Calculated properties

With PBEsol, we obtain for Sb_Si in tetragonal NbNi₉Si₂ (P4/mmm) (1 in 8) a DOS within ~0.4 eV of E_F of 0.553 states/eV per atom. With r²SCAN+SOC, we obtain for Sr_Bi in Bi-I (1 in 32) a DOS within ~0.4 eV of E_F of 0.276 states/eV per atom. Calculations on P_Ge (site 5 of 5) in triclinic CGe₅Sn₆ (P1) (1 in 10) with r2SCAN yield a DOS within ~0.4 eV of E_F of 0.177 states/eV per atom. Calculations on Ru_Ta in L12 Rh₃Ta (Pm3̄m) (1 in 8) with HSE12s yield a DOS within ~0.4 eV of E_F of 0.548 states/eV per atom. Calculations on Co10NiPtAl4 (Imm2) with r2SCAN yield a DOS within ~0.4 eV of E_F of 0.859 states/eV per atom, a spin polarization near E_F of -64.04 % and a max. atomic spin moment m_s of 1.739 Bohr magnetons. With HSE06, we obtain for a neutral Co vacancy in NbIrCo2 (P4/mmm) (32-atom cell) a DOS within ~0.4 eV of E_F of 0.352 states/eV per atom. Calculations on a neutral Si-on-Al antisite in GdAl2Si2 (P-3m1) (30-atom cell) with HSE12s yield a DOS within ~0.4 eV of E_F of 0.275 states/eV per atom, a spin polarization near E_F of 5.95 %, a net spin magnetisation per cell of 43.35 Bohr magnetons and a max. atomic spin moment m_s of 7.162 Bohr magnetons. Calculations on Na_V in bcc V (1 in 32) with r2SCAN yield a DOS within ~0.4 eV of E_F of 1.487 states/eV per atom. With r2SCAN, we obtain for Cr_Ir in face-centered cubic Ir (1 in 27) a DOS within ~0.4 eV of E_F of 0.814 states/eV per atom. Calculations on W substituting for Nb in NbPt6In (P4/mmm) (1 in 4) with HSE03 yield a DOS within ~0.4 eV of E_F of 0.362 states/eV per atom. With r2SCAN, we obtain for triclinic AgBiCuO₄ (P1̄) a DOS within ~0.4 eV of E_F of 0.254 states/eV per atom, a spin polarization near E_F of 33.62 % and a max. atomic spin moment m_s of 0.540 Bohr magnetons. Calculations on neutral antisite vanadium on the Nb sublattice in rhombohedral C₅NbTa₃V (R3m) (40-atom cell) with r²SCAN+D3(BJ)-ATM+SOC yield a DOS within ~0.4 eV of E_F of 0.376 states/eV per atom. With HSE06, we obtain for monoclinic Ba₃CaSb₄Sn₂ (C2) a DOS within ~0.4 eV of E_F of 0.313 states/eV per atom. With r2SCAN, we obtain for Sc_Pt in L12 FePt₃ (Pm3̄m) (1 in 24) (remark: not the ground state) a DOS within ~0.4 eV of E_F of 0.725 states/eV per atom, a spin polarization near E_F of -36.28 % and a max. atomic spin moment m_s of 3.583 Bohr magnetons. Calculations on Zn_Si in tetragonal Fe₂GaSi (P4/mmm) (1 in 8) with PBEsol yield a DOS within ~0.4 eV of E_F of 0.910 states/eV per atom, a spin polarization near E_F of -22.34 % and a max. atomic spin moment m_s of 0.268 Bohr magnetons. Calculations on vanadium incorporated on the Nb sublattice (4-fold site) in orthorhombic Nb₅Si₃ (Fmmm) (1 in 20) with r2SCAN yield a DOS within ~0.4 eV of E_F of 0.408 states/eV per atom. Calculations on HfZrIr4Zn2 (P4/mmm) with r2SCAN (remark: doubtful) yield a DOS within ~0.4 eV of E_F of 0.166 states/eV per atom. Calculations on neutral V_Mn (site 3 of 4) in tetragonal InMn₇N₂ (P4/mmm) (40-atom cell) with HSE06 yield a DOS within ~0.4 eV of E_F of 0.376 states/eV per atom, a spin polarization near E_F of -46.66 %, a net spin magnetisation per cell of 100.7 Bohr magnetons and a max. atomic spin moment m_s of 3.980 Bohr magnetons. Calculations on neutral Bᵢ in tetragonal AgCuHf₂ (P4mm) (32-atom cell) with OFR2 yield a DOS within ~0.4 eV of E_F of 0.477 states/eV per atom. Calculations on Sn_V in tetragonal O₄V₂Zn (I4₁/amd) (1 in 8) with vdW-DF2 yield a DOS within ~0.4 eV of E_F of 0.486 states/eV per atom, a spin polarization near E_F of 12.45 %, a net spin magnetisation per cell of 2.677 Bohr magnetons and a max. atomic spin moment m_s of 1.832 Bohr magnetons. With LDA, we obtain for neutral V_Ag in rhombohedral AgAlMo₃Nb₃ (R3) (32-atom cell) a DOS within ~0.4 eV of E_F of 1.015 states/eV per atom. Calculations on neutral V_Co (14-fold site) in trigonal Al₃Co₄Ti₂ (P3̄m1) (36-atom cell) with r2SCAN yield a DOS within ~0.4 eV of E_F of 0.444 states/eV per atom, a spin polarization near E_F of 25.84 %, a net spin magnetisation per cell of 14.2 Bohr magnetons and a max. atomic spin moment m_s of 1.357 Bohr magnetons. With PBEsol, we obtain for triclinic C₄HfMoZr₂ (P1̄) a DOS within ~0.4 eV of E_F of 0.328 states/eV per atom. Calculations on trigonal CHfNZr (P3m1) with HSE06 yield a DOS within ~0.4 eV of E_F of 0.189 states/eV per atom.